1. ordered Sn0.125Ge0.75Si0.125 [P3m1], 1.5 GPa: DFT (r2SCAN) (remark: without LO-TO splitting) maximum zone-center phonon frequency (no LO-TO splitting) 377 cm-1